Calculated properties

- tantalum boride (Ta3B2) (No. 127), dilute-limit Mn incorporation: DFT-r2SCAN ΔH_sol(Mn) 0.55 eV, solution energy of Mn at the solubility limit 0.64 eV, relaxation volume of the Mn solute -7.0 Å³
- vanadium gallium carbide (V3GaC) (No. 63), dilute-limit Mn incorporation: DFT-r2SCAN ΔH_sol(Mn) 0.42 eV, solution energy of Mn at the solubility limit 0.71 eV, relaxation volume of the Mn solute 0.9 Å³
- zirconium gallium carbide (Zr6Ga2C) (No. 14), dilute-limit Mn incorporation: DFT-r2SCAN ΔH_sol(Mn) 0.16 eV, solution energy of Mn at the solubility limit 0.42 eV, relaxation volume of the Mn solute -1.0 Å³
- WMo (Fd-3m), dilute Mn solute: DFT-r2SCAN ΔH_sol(Mn) 0.41 eV, solution energy of Mn at the solubility limit 0.41 eV, relaxation volume of the Mn solute -1.9 Å³
- hafnium silicide (Hf5Si4) (No. 92), dilute-limit Mn incorporation: DFT-r2SCAN ΔH_sol(Mn) 0.25 eV, solution energy of Mn at the solubility limit 0.71 eV, relaxation volume of the Mn solute -7.6 Å³
- zirconium aluminum carbide (Zr4AlC3) (No. 194), dilute-limit Mn incorporation: DFT-r2SCAN ΔH_sol(Mn) 0.92 eV, solution energy of Mn at the solubility limit 1.11 eV, relaxation volume of the Mn solute 2.4 Å³
- cobalt nickel silicide (CoNi3Si8) (No. 221), dilute-limit Mn incorporation: DFT-r2SCAN ΔH_sol(Mn) -0.94 eV, solution energy of Mn at the solubility limit -0.15 eV, relaxation volume of the Mn solute 1.5 Å³
- β-Ta2N, dilute-limit Mn incorporation: DFT-r2SCAN ΔH_sol(Mn) 0.90 eV, solution energy of Mn at the solubility limit 0.92 eV, relaxation volume of the Mn solute -1.8 Å³
- hafnium titanium nitride (Hf3TiN) (No. 12), dilute-limit Mn incorporation: DFT-r2SCAN ΔH_sol(Mn) 0.71 eV, solution energy of Mn at the solubility limit 0.98 eV, relaxation volume of the Mn solute -6.0 Å³
- Nb-Ga compound Nb3Ga2 (No. 127), dilute-limit Mn incorporation: DFT-r2SCAN ΔH_sol(Mn) 0.32 eV, solution energy of Mn at the solubility limit 0.48 eV, relaxation volume of the Mn solute -1.7 Å³, binding energy between a vacancy and a solute Mn atom 0.44 eV
- Ru5Rh (Cm), dilute Mn solute: DFT-r2SCAN ΔH_sol(Mn) -0.20 eV, solution energy of Mn at the solubility limit 0.65 eV, relaxation volume of the Mn solute -0.1 Å³
- tantalum niobium carbide (Ta4Nb2C5) (No. 12), dilute-limit Mn incorporation: DFT-r2SCAN ΔH_sol(Mn) 0.80 eV, solution energy of Mn at the solubility limit 0.80 eV, relaxation volume of the Mn solute -0.6 Å³
- Hf-Nb-Rh compound Hf2Nb2Rh (No. 139), dilute-limit Mn incorporation: DFT-r2SCAN ΔH_sol(Mn) 0.05 eV, solution energy of Mn at the solubility limit 0.34 eV, relaxation volume of the Mn solute 2.5 Å³
- hafnium aluminum nitride (Hf6Al2N) (No. 225), dilute-limit Mn incorporation: DFT-r2SCAN ΔH_sol(Mn) -0.09 eV, solution energy of Mn at the solubility limit 0.19 eV, relaxation volume of the Mn solute 0.3 Å³